monoclinic Gd2WO6: calculated and measured properties

Formation energy. Calculations give -3.245 eV/atom with DFT-r2SCAN. Measurements give -2824 kJ/mol, or -3.252 eV/atom (formation enthalpy).